[r²SCAN+rVV10] Nb2CCl2 [#166]: formation energy = -1.25 eV/atom
[PBEsol, quasi-harmonic to first order] CsAgTeBr [#129]: orientationally averaged linear TEC α at T = 300 K (GGA-PBEsol) = 27.4 ppm/K, PBEsol Grüneisen parameter γ at 300 K = 1.39, isochoric thermal pressure coefficient at 300 K calculated with the PBEsol functional = 1.63 MPa/K
[r²SCAN+rVV10] Na2Sn2I3Br3 [R3]: mean atomic volume = 35.5 Å^3/atom
[DFT-r2SCAN] NaLiV2O6 [C2/c]: coherence fraction κ_C/(κ_P + κ_C) at 300 K from r2SCAN BTE calculations = 17 %, κ_ph anisotropy ratio (max/min, 300 K, r2SCAN-BTE) = 2.19, 300 K lattice thermal conductivity (LTC) in the lowest-κ direction from r2SCAN Boltzmann transport calculations = 1.74 W/(m K), mean relative spectral width of the phonon modes at 300 K from Boltzmann transport theory at the r²SCAN level = 3.5 %, r2SCAN Boltzmann-transport lattice thermal conductivity κ_l along the best-conducting direction at 300 K = 3.81 W/(m K), κ-weighted median phonon MFP (r2SCAN, BTE, 300 K) = 6.4 nm